With PBE+D3(BJ), we obtain for a neutral vacant tungsten site (Va_W) (site 3 of 4) in ordered WS1.75Te0.25 (space group P3m1) (supercell size: 36 atoms, reference: pure elements) a formation energy of 5.96 eV. With r2SCAN, we obtain for neutral antisite tungsten on the molybdenum sublattice (W_Mo) in ordered W0.5Mo0.5GeSi (space group Amm2) (supercell size: 36 atoms, reference: pure elements) a formation energy of 0.59 eV.